DFT results

- transition state for the gas-phase ligand-exchange reaction CuCl + Al(C2H5)3 → Cu(C2H5) + Al(C2H5)2Cl, singlet pathway, elementary step 2 of 2: ωB97X-D3(BJ) magnitude of the imaginary frequency 34 cm-1, Cu-Al distance (additional bond between the two reactants) 2.37 Å, Cu-Al Mayer bond order (additional bond between the two reactants) 0.18, Cu-C distance (shorter additional bond between the two reactants) 2.24 Å, Cu-C Mayer bond order (shorter additional bond between the two reactants) 0.31, Cu-C distance (longer additional bond between the two reactants) 2.43 Å
- Si(100)-(2×1), with one OH and one H on each dimer, and every OH on the same side of the row, reaction O-H* + MoO2Cl2 → O-MoO2Cl* + HCl at a full inhibitor layer of (dimethylamino)trimethylsilane (bound by SiMe3(NMe2) + H* → SiC3H9* + C2H7N; 3.4 per nm²), less one molecule per cell,, 1.18 nm² cell: HSE06-D3(BJ)//r²SCAN+rVV10 (remark: not checked against measurements) reaction energy (from the separated reactants to the separated products) -0.55 eV
- amorphous phase of InGaZnO4 (270 K/ps quench), H atom (of a hydroxyl; nearest O at 0.977 and 1.92 Å; its O has Zn at 2.09 Å (which has 4 O), In at 2.28 Å (6 O), In at 2.52 Å (6 O)) at interstitial H (charge +1; as a hydroxyl; nearest metals Zn at 2.4 Å, Zn at 2.6 Å, In at 2.7 Å, Ga at 3.0 Å and In at 3.0 Å): r²SCAN (remark: such values missed their lab check, which had only other elements; a learned potential made the glass; includes a lasting rearrangement of the glass) quadrupole coupling C_Q of ²H 0.260 MHz, field-gradient asymmetry η 0.07
- tellurantimony (antimony telluride), point defect Al_i: r²SCAN+rVV10 Bader charge of the Al atom (defect charge +3) 2.02 e, Bader charge of the Al atom (defect charge +1) 1.90 e
- the gas-phase dissociative ionization e⁻ + InCl2(OCH2CF3) → InCl(OCH2CF3)⁺ + Cl + 2 e⁻: r²SCAN-D4//ωB97X-D3(BJ) (remark: not checked against measurements) thermochemical threshold energy at 0 K 11.43 eV
- molybdenum (#229), Mo-site Ge impurity at the edge dislocation (b = 1/2⟨111⟩), 1/2⟨111⟩(110) slip system, dislocation line along ⟨112⟩, one defect every 7.7 Å along the dislocation: PBEsol distance from Ge to its nearest atom (in the bulk) 2.73 Å, Löwdin charge of Ge (in the bulk) -0.47 e
- diamond (carbon), O_C-Ge_C associate, charge-state-specific ground-state geometry: r²SCAN relaxation volume (charge 0) 12.7 Å³, slope of the formation energy with tensile biaxial strain in the (001) plane (charge 0, minimum over orientations) -780 meV/%, slope of the formation energy with tensile biaxial strain in the (001) plane (charge 0, maximum over orientations) -350 meV/%, slope of the formation energy with tensile strain under uniaxial stress along [110] (charge 0, minimum over orientations) -494 meV/%, slope of the formation energy with tensile strain under uniaxial stress along [110] (charge 0, maximum over orientations) -83 meV/%
- the gas-phase dissociation Ge(OH)(OiPr)⁺ → Ge(OiPr)⁺ + OH: ωB97M-V//ωB97X-D3(BJ) (remark: not checked against measurements) dissociation energy at 0 K 1.59 eV
- palladium monosilicide (#62), 0.2 atomic percent excess palladium: r²SCAN + transition-state theory with r²SCAN vibrations (remark: this method missed its lab check on diffusion in compounds; a lower path may exist) Arrhenius activation energy at 300 °C of the net-transport (not tracer) diffusivity of Si (along b) 0.93 eV, log10 of the net-transport (not tracer) diffusivity of Si in cm²/s at 100 °C (along b) -16.4, log10 of the net-transport (not tracer) diffusivity of Si in cm²/s at 300 °C (along b) -12.0, log10 of the net-transport (not tracer) diffusivity of Si in cm²/s at 400 °C (along b) -10.8, prefactor of the net-transport (not tracer) diffusivity of Si (along b) 0.0001 cm²/s, activation volume of the net-transport (not tracer) diffusivity of Si (along b) 0.28 atomic volumes
- Ge(100)-(2×1) surface made up of H–Ge–Ge–OH dimers with all OH groups on one side of the row, band of the Hf-N stretch of N bonded to two C and Hf (mixed with the rock of CH3 bonded to C; rock of CH3 bonded to N; the highest in wavenumber of 3 such; one mode per cell) at the reacting site after the step O-H* + Hf(NEtMe)4 → O-Hf(NEtMe)3* + HNEtMe, lateral cell size 1.3 nm²: PBEsol (remark: not checked against measurements; the product may have lower forms) infrared intensity (per cell, field normal to the surface) 1.9 km/mol
- titanium at the coincidence-lattice interface of molybdenum (110) with the oxygen-terminated (0001) face of α-quartz SiO2, A = 1.19 nm² per solute, coincidence lattice of 17:6 surface meshes, azimuthal rotation 4.7°, SiO2 strained by -0.9% and -4.3%: RPBE (remark: the same calculation in r2SCAN missed its lab check; an idealized interface, with no sites tried inside the SiO2; the partner has distorted; the conductor would break within itself first; the fracture surfaces are metastable; the bare oxygen-rich face may have a lower form) Rice-Wang change in the work of separation per solute atom (negative if embrittling) (solute on the Mo fracture surface) 0.79 eV
- clean Ru(0001) surface, tricarbonyl(2,3-dimethylbutadiene)ruthenium adsorbed on a full inhibitor layer of 3-hexyne (bound by hexyne → C6H9* + ½ H2; 3.2 per nm²), less one molecule per cell,, lateral cell area: 1.57 nm²: r²SCAN+rVV10 (remark: the adsorbed precursor has a lower state, perhaps behind a barrier) shortest distance from the molecule's H to an inhibitor's H 2.18 Å, height of the precursor's Ru above the undisturbed layer's top heavy atom 3.2 Å, net Bader charge of the adsorbed molecule -0.02 e
- gaseous SiH2(AsH3), name: (arsine)dihydridosilicon: ωB97X-D3(BJ) zero-point energy 1.092 eV, lowest harmonic wavenumber 157 cm-1, highest harmonic wavenumber 2343 cm-1
- CH3CO* → CH3* + CO* reaction on nickel-terminated δ-Ni2Si(100) (axes b < a < c): RPBE//rev-vdW-DF2 activation barrier from the adsorbed reactant 0.82 eV
- titanium nitride (#225), freestanding (100) thin film (t = 0.21 nm), thickness 1 ML, temperature 300 K, current direction [011]: RPBE on rescaled r²SCAN geometries (remark: not checked against measurements) ballistic conductance per width (Fermi level shifted by -0.2 eV) 2.63 G₀/nm, ballistic conductance per width (Fermi level shifted by -0.1 eV) 2.96 G₀/nm, ballistic conductance per width (Fermi level shifted by +0.1 eV) 2.85 G₀/nm, ballistic conductance per width (Fermi level shifted by +0.2 eV) 2.72 G₀/nm
- beta-silicon nitride (#176), point defect Fe_Si, charge 0, spin 2, about Cs symmetry, nucleus: Si with 4 N at 1.73 to 1.74 Å, 3.02 Å from the atom with the most spin: DD-PBE0 on HSE06 geometries (remark: the ground state is unsure) net spin on the atom (in its Voronoi cell) 0.007 electrons
- an isolated pair of neutral Sr and Ta atoms, lowest electronic state found, head-on collision, by centre-of-mass energy: scalar-relativistic MP2 (remark: not checked against measurements; lacks spin-orbit coupling, which matters here; less sure, as one determinant describes the pair poorly) distance of closest approach (at 1 eV) 2.297 Å
- dipolar dissociation (DD) channel e⁻ + CoOCl → Cl⁻ + [CoO]⁺ + e⁻ (gas phase): ωB97M-V//ωB97X-D3(BJ) (remark: not checked against measurements) thermochemical threshold energy at 0 K 9.06 eV
- wurtzite Al0.75Sc0.25N with Si on 6.25% of the cation sites and compensating vacancies on 2.08% of the cation sites, (0001) film at -1% biaxial strain, one quasi-random Al32Sc12Si3N48 cell: r²SCAN+rVV10 (remark: not checked against measurements) longitudinal sound speed along c at open circuit 9.44 km/s
- gaseous Si(OMe)3, name: trimethoxosilicon: r²SCAN-D4//ωB97X-D3(BJ) (remark: not checked against measurements) vertical ionization energy 7.60 eV, adiabatic ionization energy 6.22 eV, vertical electron affinity 0.36 eV, adiabatic electron affinity 1.22 eV, anion vertical detachment energy 2.07 eV
- IrHCl + Cl⁺ dissociation channel of isolated IrHCl2⁺: ωB97M-V//ωB97X-D3(BJ) (remark: not checked against measurements) dissociation energy at 0 K 6.93 eV
- BCl3 on Rh(211): RPBE//rev-vdW-DF2 (remark: the same calculation in rev-vdW-DF2 missed its lab check on binding energies) harmonic free energy of adsorption at 10 Pa (200 °C) 0.58 eV, harmonic free energy of adsorption at 10 Pa (300 °C) 0.83 eV, harmonic free energy of adsorption at 10 Pa (400 °C) 1.07 eV
- epsilon-titanium hydride (#139), r²SCAN geometry: LAK product ρλ of resistivity and mean free path (constant mean free path, along a) 15.9 ×10⁻¹⁶ Ω m², product ρλ of resistivity and mean free path (constant mean free path, along c) 14.4 ×10⁻¹⁶ Ω m², product ρλ of resistivity and mean free path (constant mean free path, from the conductivity's mean over directions) 15.4 ×10⁻¹⁶ Ω m²
- O-site F dopant in amorphous InGaZnO (In/Ga/Zn = 1/2/1), mean over sites, Fermi level at the conduction band minimum, against ½F2 and ½O2: DD-PBE0 (remark: a learned potential made the glass; not checked against measurements) formation energy (charge +1) -0.34 eV
- the gas-phase dissociation ZnEt(NHtBu)⁺ → ZnEt + NHtBu⁺ (rearranged): ωB97M-V//ωB97X-D3(BJ) (remark: not checked against measurements) dissociation energy at 0 K 0.65 eV
- dissociation of adsorbed Al(CH3)3 into adsorbed Al(CH3)2 and CH3 on Al-terminated RuAl(100) with 22.3 preadsorbed Ru atoms per nm², simulation cell of 1.07 nm² in the surface plane: optB88-vdW//rev-vdW-DF2 (remark: the same calculation in rev-vdW-DF2 missed its lab check on clean surfaces' barriers; the program warned about an electronic state; an adsorbed state may be short-lived; it may split as it lands; the layer is metastable; no saddle was found on the path) energy of the proposed path's top above the adsorbed reactant 0.13 eV
- gas-phase reaction MoF6 → MoF5 + F: a collision-limit estimate on PBE0-D3(BJ) with Lindemann falloff (remark: not checked against measurements) log10 of an upper bound on the rate constant in s⁻¹ (300 °C, in 100 Pa of N2) -13.2
- wurtzite Al0.67Sc0.33N with Be on 18.8% of the cation sites and compensating vacancies on 6.25% of the N sites, stress-free, one quasi-random Al23Sc16Be9N45 cell: r²SCAN+rVV10 density 3.163 g/cm³, effective polar phonon frequency (perpendicular to c) 593 cm-1, effective polar phonon frequency (along c) 428 cm-1
- interstitial Cu in amorphous Nb2O5, q = +2, midgap Fermi level, mean over the most stable site in each supercell: PBEsol on r²SCAN geometries (remark: not checked against measurements; a learned potential made the glass; the glass settled further in some cells) solution energy (against bulk Cu) 0.08 eV, solution energy (against a free Cu atom) -4.00 eV
- amorphous Ga-Zn oxide (Ga:Zn = 1:1), Zn atom (bonded to 4 O; 3.48 Å from the defect) at an O vacancy (charge +2; the missing O was bonded to 1 Ga and 2 Zn; nearest metals Ga at 1.8 Å, Zn at 2.1 Å, Zn at 2.2 Å, Ga at 3.2 Å and Zn at 3.5 Å): HSE06 on r²SCAN geometries (remark: such values missed their lab check; a learned potential made the glass) quadrupole coupling C_Q of ⁶⁷Zn -20.8 MHz
- quartz-type germanium dioxide, point defect Cu_i, most stable configuration on the diffusion path: r²SCAN (remark: not checked against measurements) lowest principal value of the elastic dipole (positive if it expands the crystal) (charge +1, Fermi level at the valence band top) 1.0 eV, middle principal value of the elastic dipole (positive if it expands the crystal) (charge +1, Fermi level at the valence band top) 2.4 eV, highest principal value of the elastic dipole (positive if it expands the crystal) (charge +1, Fermi level at the valence band top) 3.9 eV
- monolayer MoS2 with 11.5 × 10¹⁴ cm⁻² of adsorbed chlorine, reaction HCl(g) → Cl(surface) + 1/2 H2(g), lateral cell area of 1.40 nm²: HSE06//r²SCAN+rVV10 (remark: not checked against measurements; a rebuilt layer, which a real surface needn't reach) mean reaction energy (from zero up to this coverage) 1.28 eV